First-principles data

1. rhombohedral ThPt15In2Sn2 (space group #166): r2SCAN magnetic moment 0.0 μB/atom
2. Ti3VB4CO (space group R3m): r2SCAN magnetic moment 0.0 μB/atom
3. rhombohedral TlBi3 (space group #166): r2SCAN+rVV10 magnetic moment 0.0 μB/atom
4. orthorhombic Fr4SF2 (space group #65): r2SCAN+rVV10 magnetic moment 0.0 μB/atom
5. hexagonal Ru2TiSn (space group #194): r2SCAN+rVV10 magnetic moment 0.0 μB/atom
6. Ni2TiO4 (space group Fd-3m): r2SCAN+U magnetic moment 0.6 μB/atom
7. hexagonal vanadium(II) oxide (space group #194): HSE06 magnetic moment 0.0 μB/atom
8. Mg2IrTcO6 (space group Pc): r2SCAN magnetic moment 0.0 μB/atom
9. cubic ScNiZnSn (space group #216): PBEsol magnetic moment 0.0 μB/atom
10. cubic Ca3Al2Cr3O12 (space group #230): r2SCANh magnetic moment 0.3 μB/atom
11. rhombohedral boron nitride: r2SCAN+D4 magnetic moment 0.0 μB/atom
12. cubic LiSb2S4 (space group #227): r2SCAN+rVV10 magnetic moment 0.0 μB/atom
13. CoTaRe2O5 (space group Pm): r2SCAN+U magnetic moment 0.0 μB/atom
14. orthorhombic ordered K0.5Na0.5NbO2F2 (space group #62): r2SCANh magnetic moment 0.0 μB/atom
15. V5Ge3 (space group P63/mcm): r2SCAN magnetic moment 0.2 μB/atom
16. cubic Rb2Pd (space group #225): r2SCAN magnetic moment 0.0 μB/atom
17. orthorhombic calcium dioxide (space group #58): r2SCAN magnetic moment 0.0 μB/atom
18. monoclinic K2HgZn2GeTe6 (space group #15): r2SCAN magnetic moment 0.0 μB/atom
19. orthorhombic Cu3Se4 (space group #38): r2SCAN+rVV10 magnetic moment 0.0 μB/atom
20. orthorhombic Sm12Ni27Sb20 (space group #25): r2SCAN+rVV10 (remark: 4f moments left out) magnetic moment 0.0 μB/atom
21. monoclinic Cu2CdO4 (space group #13): r2SCAN+rVV10 magnetic moment 0.0 μB/atom
22. rhombohedral Dy3Er3Pb2B2 (space group #166): r2SCAN (remark: 4f moments left out) magnetic moment 0.0 μB/atom
23. orthorhombic Ag6Zn2Si (space group #44): r2SCAN magnetic moment 0.0 μB/atom
24. trigonal Co4Cr2O9 (space group #150): r2SCAN magnetic moment 0.0 μB/atom